We ran r2SCAN on TaV2P6 (space group C2/m) and found that its energy of formation is -0.66 eV/atom.

When langasite-type La3Ga5HfO14 is calculated with r2SCAN, the energy of formation is -2.89 eV/atom.

When Zr2Nb3C4O (space group R-3m) is calculated with r2SCAN, the energy of formation is -1.16 eV/atom.

When CaNiOs3Sb12 (space group R-3) is calculated with r2SCAN, the energy of formation is -0.23 eV/atom.

We ran HSE06 on the cesium tantalum oxide CsTaO3 (space group P21/c, no. 14) and found that its energy of formation is -2.69 eV/atom.

When Zn3Si2As6H4 (space group I212121, no. 24) is calculated with r2SCANh, the energy of formation is -0.16 eV/atom.

When Zr10Rh9CuSn2Bi8 (space group P-4, no. 81) is calculated with r2SCAN, the energy of formation is -0.80 eV/atom.

When the hafnium platinum antimonide HfPtSb (space group F-43m, no. 216) is calculated with r2SCAN+rVV10, the energy of formation is -0.72 eV/atom.

In the lab, GaS (P63/mmc) shows a formation enthalpy of -1.084 eV/atom (298.15 K). When the gallium sulfide GaS (space group Pnma, no. 62) is calculated with r2SCAN, the energy of formation is -0.75 eV/atom.

We ran BEEF-vdW on Ag2Hg2InAsSe6 (space group Cm) and found that its energy of formation is -0.17 eV/atom.

When Mg3ZnSi3As6Te (space group R3) is calculated with r2SCANh, the energy of formation is -0.44 eV/atom.

We ran r2SCAN+rVV10 on Cs2CdGeSe4 (space group Pca21, no. 29) and found that its energy of formation is -0.96 eV/atom.

When Ti6NbCN6 (space group R3m, no. 160) is calculated with r2SCAN, the energy of formation is -1.73 eV/atom.

We ran r2SCAN+U on the samarium molybdenum oxide SmMoO3 (space group R-3, no. 148) and found that its energy of formation is -2.81 eV/atom.

We ran r2SCAN on KNa2AlF6 (space group R3) and found that its energy of formation is -3.41 eV/atom.

We ran r2SCAN+rVV10 on CuAsTeSe (space group C2/m) and found that its energy of formation is -0.08 eV/atom.

We ran r2SCAN on the scandium aluminum boride Sc3AlB (space group Pm-3m, no. 221) and found that its energy of formation is -0.34 eV/atom.

When the calcium indium telluride CaInTe2 (space group P-3m1, no. 164) is calculated with vdW-DF-cx, the energy of formation is -0.96 eV/atom.

We ran r2SCAN on Cu4ZnS5 (space group P3m1) and found that its energy of formation is -0.42 eV/atom.

We ran r2SCAN on the Ti-Co-Be-Ga compound TiCo4BeGa2 (space group P4/mmm, no. 123) and found that its energy of formation is -0.32 eV/atom.

When V8O (space group P42/mnm) is calculated with r2SCAN, the energy of formation is -0.55 eV/atom.

When Sc3S4 (space group I4/mmm) is calculated with r2SCAN+rVV10, the energy of formation is -2.20 eV/atom.

We ran r2SCAN on the lanthanum iridium telluride La2IrTe (space group R-3m, no. 166) and found that its energy of formation is -1.32 eV/atom.

When the lanthanum actinium beryllium sulfide LaAcBeS4 (space group Imma, no. 74) is calculated with r2SCAN, the energy of formation is -1.77 eV/atom.

We ran HSEsol on HfP2O7 (space group P21/c) and found that its energy of formation is -2.87 eV/atom.

When the platinum titanium oxide Pt2TiO4 (space group I41/amd, no. 141) is calculated with r2SCAN+U, the energy of formation is -1.48 eV/atom.

When Si16BC14N (space group P1, no. 1) is calculated with r2SCAN, the energy of formation is -0.30 eV/atom.

When the palladium silver hydride PdAg3H (space group P4/mmm, no. 123) is calculated with r2SCAN, the energy of formation is -0.01 eV/atom.

We ran r2SCAN on Pb4HfSn2TeO13 (space group P21, no. 4) and found that its energy of formation is -1.83 eV/atom.

We ran r2SCAN+rVV10 on full-Heusler ScPd2Sn and found that its energy of formation is -0.91 eV/atom.

When ScBeSi (space group I41md) is calculated with r2SCAN, the energy of formation is -0.61 eV/atom.

We ran PBEsol on ScZrNb2N4 (space group R-3m) and found that its energy of formation is -1.64 eV/atom.